the gas-phase ligand exchange HfI4 + TiCl4 → HfClI3 + TiCl3I / ωB97X-D3(BJ) / length of the new hafnium–chlorine bond in the first reaction product: 2.31 Å / first-product Mayer bond order for the newly created Hf–Cl bond: 1.20 / charge on Hf in the first product from Hirshfeld population analysis: 0.45 e / r_Ti–I (new bond in product 2): 2.50 Å / Ti-I Mayer BO (bond formed, product 2): 1.30 / q_Hirshfeld(Ti) in product 2: 0.36 e
the gas-phase ligand exchange HfHCl3 + SiH4 → HfH2Cl2 + SiH3Cl / ωB97X-D3(BJ) / internuclear separation of the reacting Hf–Cl bond in the first reactant: 2.32 Å / Hf–Cl Mayer bond order in the first reactant (reacting bond): 1.16 / first reactant's Hirshfeld charge on hafnium: 0.66 e / d(Si–H) of the reacting bond in the second reactant: 1.48 Å / Mayer bond index for the Si-H bond that reacts in the second reactant: 0.96 / Hirshfeld charge of the silicon atom in the second reactant: 0.29 e